Simulation summary

- PtPd12Bi3 [P4/mmm, tetragonal], neutral Pt_Bi (site 2 of 2), 32-atom supercell, elemental reference states: r²SCAN formation energy 1.03 eV
- Zr2Ta2MoC5 [C2/m, monoclinic], neutral Mo_Ta, 30-atom supercell, elemental reference states: r2SCAN+SOC (remark: doubtful: it includes the strain energy of another functional's geometry) formation energy 1.57 eV